[DFT (LDA)] antipolar orthorhombic ZrO2 (space group Pbca) in which aluminum and titanium substitute for 12.5% and 6.25% of the cations, respectively, and 3.12% of the oxygen sites are left empty to compensate, unstressed, disorder represented by a single Zr26Al4Ti2O62 quasirandom cell (remark: not checked against measurements): energy above the polar orthorhombic phase (Pca2_1) = 3.0 meV per formula unit
[DFT-PBEsol] tetragonal (P42/nmc) HfO2 with Dy on 6.25% of the cation sites and compensating vacancies on 1.56% of the O sites, stress-free, one quasi-random Hf30Dy2O63 cell (remark: the same calculation in r2SCAN+rVV10 missed its lab check): energy above the polar orthorhombic phase (Pca2_1) = 37.1 meV per formula unit
[r2SCAN+rVV10] monoclinic P21/c ZrO2 co-doped with Sc (3.12%) and Nb (3.12%) on the cation sublattice, unstressed, disorder represented by a single Zr30ScNbO64 quasirandom cell (remark: not checked against measurements): energy above the polar orthorhombic phase (Pca2_1) = -35.1 meV per formula unit
[DFT (r2SCAN)] Fe-doped monoclinic HfO2 (P21/c) with Fe on 6.25% of cation sites and charge-compensating vacancies on 1.56% of O sites, unstressed, disorder represented by a single Hf30Fe2O63 quasirandom cell (remark: not checked against measurements): energy above the polar orthorhombic phase (Pca2_1) = -65.3 meV per formula unit
[DFT (r2SCAN)] monoclinic (P21/c) ZrO2 with Sc on 12.5% of the cation sites and Nb on 12.5% of the cation sites, stress-free, one quasi-random Zr24Sc4Nb4O64 cell (remark: not checked against measurements): energy above the polar orthorhombic phase (Pca2_1) = -50.1 meV per formula unit
[DFT (r2SCAN)] P42/nmc-phase HfO2 with 3.12% Sn cation substitution and uncompensated vacancies on 3.12% of the O sites, unstressed, disorder represented by a single Hf31SnO62 quasirandom cell (remark: the same calculation in r2SCAN+rVV10 missed its lab check; the tetragonal cell has distorted in this method): energy above the polar orthorhombic phase (Pca2_1) = 40.5 meV per formula unit
[HSE06 on r2SCAN+rVV10 geometries] monoclinic (P21/c) ZrO2 with uncompensated vacancies on 1.56% of the O sites, stress-free, Zr32O63 cell (remark: not checked against measurements): energy above the polar orthorhombic phase (Pca2_1) = -55.9 meV per formula unit
[DFT-PBEsol] antipolar orthorhombic (Pbca) ZrO2 with La on 6.25% of the cation sites and compensating vacancies on 1.56% of the O sites, with the dopants filling adjacent cation planes in turn, normal to the polar phase's b axis, stress-free, Zr30La2O63 cell (remark: not checked against measurements): energy above the polar orthorhombic phase (Pca2_1) = -8.9 meV per formula unit